Simulation summary

Task: estimate the r2SCAN+rVV10 result for orthorhombic CuGeO3.
Answer: Cu spin magnetic moment m_s 0.69 μB

Task: estimate the B3LYP result for CuAl2O4 (space group Fd-3m).
Answer: Cu spin magnetic moment m_s 0.75 μB